Calculated properties

## wurtzite aluminium nitride, germanium-vacancy pair (GeAl–VAl), charge -1, spin 1/2, about Cs symmetry, nucleus: N with 3 Al at 1.79 to 1.80 Å, 3.4 Å from the atom with the most spin, mean of 2 alike
HSE06 results
¹⁴N principal hyperfine coupling constant (smallest in magnitude): 1.72 MHz
¹⁴N principal hyperfine coupling constant (middle by magnitude): 1.75 MHz
A(¹⁴N) principal value (largest in magnitude): 7.75 MHz
part of the ¹⁴N hyperfine constant a_iso due to core-electron spin polarization: -1.88 MHz

## second intermediate in the aqueous oxidation of the Ge-Si bond of GeH2(SiH3)-SiH3 (a cluster model of SiGe) by HO2⁻, 4 further explicit waters, etchant at 1 mol/L, multistep oxidation; at this point: with the bond broken and nothing in its place
ωB97M-V/SMD//B3LYP-D4 results
partial charge on the central Ge from IAO population analysis: -0.46 e
leaving-silicon IAO charge: 1.00 e

## interstitial O near the interface of Al2O3 on GaN(0001), 0.0 Å into the GaN from interface 2, the N face, (000-1), of GaN against Al2O3, bonded to 3 Ga at charge +2, bonded to 3 Al at charge -2
HSE06 results
remark: one site in one model; a metastable level; not converged with the cell's size; its depth differs with its charge; this method missed its lab check; includes rebonding
optical (vertical) defect level for charge -1 → -2, referenced to the valence band edge of GaN: 2.73 eV
relaxation energy after the vertical transition from charge -1 to -2: 1.82 eV
ΔQ = (Σ m_i ΔR_i²)^½ between charge states -1 and -2: 8.6 amu^½ Å

## CHOH adsorbed on Mo(110) precovered with 5.3 I per nm², 1.12 nm² cell
RPBE//rev-vdW-DF2 results
remark: the same calculation in rev-vdW-DF2 missed its lab check on clean surfaces; an adsorbed state may be short-lived
shift in adsorption energy vs. the clean surface (positive if weaker): 0.88 eV

## P* adlayer on Al/Cu-terminated θ-CuAl₂(101), A = 1.41 nm²
RPBE//rev-vdW-DF2 results
remark: not checked against measurements; the surface itself rearranges; at best metastable in rev-vdW-DF2; may be far too high, as forms that rebuild the surface were set aside
E_f per adsorbate at 14.9 nm⁻² (average, referenced to PH₃(g) and H₂(g)): -0.01 eV

## Ge-Ge bond oxidation by aqueous H₂O₂ in wet etching of germanium (modeled as a GeH₂(GeH₃)-GeH₃ cluster), oxidation in a single elementary step, 1 molar etchant, 6 more waters included explicitly
ωB97M-V/SMD//B3LYP-D4 results
remark: this method missed its lab check; ωB97M-V's barriers for Ge and SiGe are far above those from measured etch rates
gas-phase ΔE_el part of the activation Gibbs energy at 25 °C: 111.4 kJ/mol
ΔΔG‡_solv (continuum model, 25 °C): 12.8 kJ/mol
zero-point energy contribution to the Gibbs free energy of activation at 25 °C: 0.4 kJ/mol
thermal enthalpy part of the Gibbs energy barrier at 25 °C: 1.1 kJ/mol
activation entropy term −TΔS‡ at 25 °C: 52.1 kJ/mol

## gaseous Al(acac), name: (acetylacetonato)aluminium
G0W0@ωB97X-D3(BJ)//ωB97X-D3(BJ) results
binding energy of occupied level 1 counted down from the HOMO, degenerate levels counted once: 7.3 eV

## amorphous indium gallium zinc oxide with an atomic ratio of In:Ga:Zn = 4:1:1, O atom (bonded to 4 In; 3.70 Å from the defect) at interstitial H (charge -1; as a hydroxyl; nearest metals In at 2.5 Å, In at 2.7 Å, In at 2.8 Å, In at 3.2 Å and In at 3.3 Å)
HSE06 on r²SCAN geometries results
remark: such values missed their lab check; a learned potential made the glass; metals trap two of the electrons, and in HSE06 such forms are almost never as stable as charge +1; includes a lasting rearrangement of the glass
oxygen-17 quadrupolar coupling C_Q: 1.93 MHz

## pristine β-Si₃N₄(101̄0), F atom (in F4W; bonded to W; one of 4 alike) of reacted WF6 (split into F4W (on N) and 2 × F (on Si)), areal coverage of 0.76 per square nanometer
PBEsol ΔSCF on r²SCAN+rVV10 geometries results
remark: its lab check passed, but had no case like this; other products may be lower; less sure, as electrons probably drifted into a level that the hole pulls down
F 1s BE (vs. E_vac of the adsorbate-free surface, one-point calibration to experiment): 690.65 eV

## near-interface C_Si centre for SiO₂ on the polar faces of 4H-SiC, interface model 3, SiC side of interface 2 between C-face 4H-SiC(0001̄) and SiO₂, depth 1.6 Å, site with bonds to 4 C
HSE06 results
remark: one site in one model; a metastable level; this method missed its lab check
+1/0 trap level above the valence band edge of amorphous SiO₂: 2.80 eV
thermodynamic transition level (+1/0), energy below the conduction band minimum of amorphous SiO₂: 4.67 eV

## reaction Ni(Me-amd)* → Ni* + Me-amd* on Si-terminated NiSi2(111) precovered with 5.2 Cl per nm², 1.15 nm² cell, Me-amd: N,N'-dimethylacetamidinate
rev-vdW-DF2 results
TS Ni···N distance (bond cleavage): 2.04 Å
rigid-slab imaginary frequency at the first-order saddle point, given as a positive number: 35 cm-1
total net Bader charge of the adsorbed species in the TS geometry: -0.52 e
zero-point energy contribution to the forward activation barrier: -0.04 eV

## Si–Ge bond oxidation by aqueous H₂O₂/HF in the Si(GeH₃)₂(OH)-GeH₃ cluster model of SiGe, 3 additional explicit water molecules, 1 M preassociated etchant, stepwise oxidation
B3LYP-D4/C-PCM results
remark: this method missed its lab check; a structure keeps a stray imaginary mode; ωB97M-V's barriers for Ge and SiGe are far above those from measured etch rates
ΔG at 25 °C from the lower to the upper of the two points defining the ωB97M-V barrier: 79.6 kJ/mol

## a-In-Ga-O (cation ratio In:Ga = 2:1), O atom (of a hydroxyl; neighbours In at 2.03 Å (which has 4 O), In at 2.17 Å (6 O); H at 0.969 Å; 0.97 Å from the defect) at interstitial H (charge +1; as a hydroxyl; nearest metals In at 2.4 Å, In at 2.4 Å, In at 3.0 Å, Ga at 3.1 Å and Ga at 3.1 Å)
r2SCAN results
remark: such values missed their lab check; a learned potential made the glass
oxygen-17 quadrupolar coupling C_Q: 7.89 MHz
electric field gradient asymmetry parameter: 0.61

## amorphous InGaZnO4 (cooled at 270 K/ps), O atom (bonded to 4 In; to 3 In without the defect; 3.96 Å from the defect) at interstitial H (charge +1; as a hydroxyl; nearest metals Ga at 2.4 Å, Zn at 2.5 Å, Ga at 3.2 Å, Ga at 3.3 Å and In at 3.4 Å)
HSE06 on r²SCAN geometries results
remark: such values missed their lab check; a learned potential made the glass
oxygen-17 quadrupolar coupling C_Q: 3.78 MHz

## one nitrogen atom introduced into the amorphous Ru₃₇Ta₃₇N₂₆ structure, in one cell, at the most stable site, with nearby atoms Ru 2.00, Ta 2.04, Ta 2.05, Ta 2.06 Å away
r2SCAN results
remark: a learned potential made the glass
lowest of the three normal-mode frequencies of nitrogen in a rigid host: 483 cm-1
vibrational wavenumber of N in the frozen host (intermediate of three modes): 571 cm-1
nitrogen vibrational wavenumber in the fixed host (highest of three modes): 634 cm-1

## protonolysis reaction Si(OCH₃)₄(g) + CH₃CH₂OH(g) → Si(OCH₂CH₃)(OCH₃)₃(g) + CH₃OH(g)
ωB97X-D3(BJ) results
ΔS of reaction at 1 bar and 298 K: 0.0 J/(mol K)
vibrational zero-point term in Δ_rH: 0.2 kJ/mol

## SiOCN (amorphous, 11 at% H, model formula Si₄₀O₄₀N₁₈C₁₀H₁₄), reaction Si-C + CH3OH → Si-OCH3 + H-C of one molecule with one Si-C bond, one site selected for low TS energy, d(Si–C) = 1.91 Å, attacked Si with 1 O and 3 C neighbors, leaving C with 4 Si, ∠Si–C–Si = 106°, 107°, 122° from the attacked bond
PBE0-D3(BJ) on r²SCAN+rVV10 geometries results
remark: not checked against measurements; the glass is a bond-switching model
energy of the molecular precursor state relative to the gas-phase molecule plus the empty glass: -0.57 eV

## a-Ga-Zn-O (cation ratio Ga:Zn = 1:2), O atom (neighbours Ga at 1.84 Å (which has 4 O), Ga at 1.89 Å (4 O), Ga at 1.90 Å (4 O)), defect-free quenched configuration #2, spectral broadening 1 eV, measured ZnO peak used as the energy calibration standard
r²SCAN with half a core hole results
remark: not checked against measurements; a learned potential made the glass
peak absorption cross section at the oxygen K edge (1st peak out of 2): 0.98 Mb
absolute height of the 2nd of 2 peaks in the oxygen K-edge absorption spectrum: 1.61 Mb

## the first transition state in the aqueous cleavage of the Si-N bond of SiF3-NHSiH3 (a cluster model of silicon nitride) by HF, no further explicit waters, etchant at 1 mol/L, associative path; at this point: Si-F forms and H transfer
B3LYP-D4/C-PCM results
interatomic distance r(Si-N) for the bond to the departing group: 1.765 Å
imaginary-mode frequency ν_i (magnitude): 421 cm-1
silicon–fluorine separation along the forming bond: 2.418 Å
attack angle relative to the bond to the leaving group: 67 deg

## cubic diamond (carbon), boron-vacancy complex (BC–VC), overall spin moment 1 μB when the defect charge is 0, 2 μB when it is -1
DD-r²SCAN results
acceptor ionization energy (-1/0): 1.90 eV
charge-state transition level (-1/0) under the CBM: 3.68 eV

## monoclinic hafnium dioxide, titanium-nitrogen pair (Ti_Hf–Nᵢ), charge +2, spin 1/2, about C1 symmetry, nucleus: Ti with 7 O at 1.88 to 2.22 Å and 1 N at 2.59 Å, part of the defect, 2.59 Å from the atom with the most spin
PBEsol on HSE06 geometries results
remark: not checked against measurements
quadrupole coupling constant eQV_zz/h for titanium-47: -34.0 MHz

## hydroxylated α-Al2O3(0001), with 15.3 bridging OH per nm², surface O atom (bonded to 2 Al, and to Sb of the adsorbate; accepting an H bond from O; level with the adsorbate-free surface's top heavy atom) beside the adsorbed product of the step O-H* + SbCl3 → O-SbCl2* + HCl, coverage 0.73 per nm²
PBEsol ΔSCF on r²SCAN+rVV10 geometries results
remark: its lab check passed, but had no case like this; the product may have lower forms; less sure, as electrons probably drifted into a level that the hole pulls down
O 1s BE (vs. E_vac of the adsorbate-free surface, one-point calibration to experiment): 534.64 eV
O 1s chemical shift referenced to the substrate's own O 1s line: 0.30 eV

## low quartz (silicon(IV) oxide), nitrogen-sodium pair (N_O–Naᵢ), charge +1, spin 1/2, about C1 symmetry, nucleus: O with 2 Si at 1.60 to 1.62 Å, 2.68 Å from the atom with the most spin
PBEsol on HSE06 geometries results
isotropic hyperfine parameter a for ¹⁷O: -0.07 MHz
¹⁷O anisotropic HFCC A_aniso (A∥ = A_iso + 2A_aniso): -9.63 MHz
¹⁷O C_Q: -4.66 MHz
Voronoi spin population of the atom: 0.055 electrons

## beta-gallia, carbon-hydrogen pair (C_O–Hᵢ), O site surrounded by 3 Ga atoms averaging 1.91 Å away, m_tot(q = +2) = 1 μB, m_tot(q = +1) = 0 μB, q = +1 not in its ground-state configuration
HISS + one-dimensional multiphonon theory with HSE06 coupling results
remark: it has rearranged away from the named sites; one charge is never the lowest (negative U); the host also self-traps holes; the repulsion is overstated; depends on where the coupling is taken; such values missed their lab check badly, and real capture can be far faster
direct non-radiative multiphonon capture cross-section for holes at 300 K, defect initially in charge state +1: 3.5e-21 cm²